Simulation summary

r2SCAN gives an In atom (bonded to 6 O; 3.96 Å from the defect) at an O vacancy (charge 0; the missing O was bonded to 2 In and 1 Ga; nearest metals Ga at 1.8 Å, In at 1.8 Å, In at 2.7 Å, Ga at 2.9 Å and Zn at 3.3 Å) in amorphous InGaZnO$_4$ with a low mass density of 5.53 g cm⁻³ (remark: not checked against measurements; a learned potential made the glass; with the core hole its sign may differ) an initial-state In 1s core-level binding energy shift relative to the In average in the defect-free film of -0.33 eV and an initial-state chemical shift of the In 1s XPS binding energy from the same atom's defect-free value of 0.06 eV. r2SCAN predicts that an In atom (bonded to 5 O; 3.99 Å from the defect) at interstitial H (charge +1; as a hydroxyl; nearest metals In at 2.5 Å, In at 2.5 Å, In at 2.7 Å, In at 2.8 Å and In at 2.9 Å) in amorphous In2O3 (remark: not checked against measurements; a learned potential made the glass; without the cell's charged background, about 0.2 eV higher per unit of positive charge; with the core hole its sign may differ) has an initial-state In 1s core-level binding energy shift relative to the In average in the defect-free film of 0.18 eV and an initial-state chemical shift of the In 1s XPS binding energy from the same atom's defect-free value of 0.17 eV. r2SCAN gives an In atom (bonded to 4 O; 3.34 Å from the defect) at an O vacancy (charge 0; the missing O was bonded to 3 In; nearest metals In at 1.4 Å, In at 2.1 Å, In at 2.4 Å, In at 3.3 Å and In at 3.3 Å) in amorphous In-Zn oxide (In:Zn = 2:1) (remark: not checked against measurements; a learned potential made the glass; with the core hole its sign may differ) an initial-state In 1s core-level binding energy shift relative to the In average in the defect-free film of 0.39 eV and an initial-state chemical shift of the In 1s XPS binding energy from the same atom's defect-free value of 0.01 eV. r2SCAN gives an In atom (bonded to 5 O; 3.83 Å from the defect) at an O vacancy holding one H (charge +1; as H on metal; the missing O was bonded to 2 In, 1 Ga and 1 Zn; nearest metals Ga at 1.9 Å, In at 2.4 Å, In at 2.5 Å, Zn at 2.6 Å and In at 3.4 Å) in non-crystalline In–Ga–Zn oxide with [In]:[Ga]:[Zn] = 3:1:1 (remark: not checked against measurements; a learned potential made the glass; without the cell's charged background, about 0.2 eV higher per unit of positive charge; with the core hole its sign may differ) an initial-state In 1s core-level binding energy shift relative to the In average in the defect-free film of -0.07 eV and an initial-state chemical shift of the In 1s XPS binding energy from the same atom's defect-free value of 0.27 eV. r2SCAN predicts that an In atom (with a share of the trapped electrons; neighbours O at 2.11, 2.20, 2.24 and 2.31 Å; nearest metal In at 2.71 Å; 4.65 Å from the defect) at an O vacancy holding one H (charge -1; as H on metal; the missing O was bonded to 2 In and 2 Ga; nearest metals Ga at 2.0 Å, In at 2.2 Å, In at 2.4 Å, Ga at 2.5 Å and Ga at 3.3 Å) in amorphous ternary oxide containing indium and gallium in a mole ratio of 3 to 1 (remark: not checked against measurements; a learned potential made the glass; it may ionize in a larger cell; metals trap two of the electrons, and in HSE06 such forms are almost never as stable as charge +1; includes a lasting rearrangement of the glass; without the cell's charged background, about 0.2 eV higher per unit of positive charge; with the core hole its sign may differ) has an initial-state In 1s core-level binding energy shift relative to the In average in the defect-free film of -0.15 eV and an initial-state chemical shift of the In 1s XPS binding energy from the same atom's defect-free value of -0.35 eV. r2SCAN predicts that an In atom (bonded to 5 O; to 6 O without the defect; 3.61 Å from the defect) at an O vacancy (charge +2; the missing O was bonded to 2 In and 2 Zn; nearest metals Zn at 1.8 Å, In at 2.3 Å, Zn at 2.9 Å, In at 2.9 Å and Zn at 3.2 Å) in non-crystalline In–Ga–Zn oxide with [In]:[Ga]:[Zn] = 2:1:2 (remark: not checked against measurements; a learned potential made the glass; without the cell's charged background, about 0.2 eV higher per unit of positive charge; with the core hole its sign may differ) has an initial-state In 1s core-level binding energy shift relative to the In average in the defect-free film of 0.29 eV and an initial-state chemical shift of the In 1s XPS binding energy from the same atom's defect-free value of 0.24 eV. r2SCAN predicts that an In atom (neighbours O at 2.10, 2.12, 2.17, 2.18, 2.18 and 2.35 Å; nearest metal In at 3.03 Å) in non-crystalline In–Ga–Zn oxide with [In]:[Ga]:[Zn] = 4:1:1 (quenched structure 3, no defects) (remark: not checked against measurements; a learned potential made the glass) has an initial-state In 1s core-level binding energy shift relative to the In average in the defect-free film of -0.09 eV. r2SCAN predicts that an In atom (bonded to 6 O; 3.85 Å from the defect) at interstitial H (charge -1; as H on metal; nearest metals Zn at 1.6 Å, In at 2.0 Å, In at 2.4 Å, Zn at 2.8 Å and Ga at 3.7 Å) in non-crystalline In–Ga–Zn oxide with [In]:[Ga]:[Zn] = 2:1:1 (remark: not checked against measurements; a learned potential made the glass; usually not the lowest form at this charge; includes a lasting rearrangement of the glass; without the cell's charged background, about 0.2 eV higher per unit of positive charge; with the core hole its sign may differ) has an initial-state In 1s core-level binding energy shift relative to the In average in the defect-free film of 0.10 eV and an initial-state chemical shift of the In 1s XPS binding energy from the same atom's defect-free value of -0.15 eV.